Computed values

Crystal  Space group  System  Method  Wavenumber of the lowest-lying optical phonon at the Brillouin zone centre (negative if imaginary) [cm^-1]
NaLiAl2O4  C2/m  +1.2% shear strain between [001] and [010]  GGA-PBEsol  177.5
ordered Ga$_{0.5}$Al$_{1.5}$O$_{3}$  R3  +0.75% equibiaxial strain in (0001)  DFT-LDA  219.8
hexagonal close-packed Lu  -  -1.5% axial strain in the [0001] direction  PET-OMAD-S (machine-learned potential)  67.20
MoS2  -  sheet, -1.5% uniaxial strain along a shortest lattice vector  GGA-PBE  276.2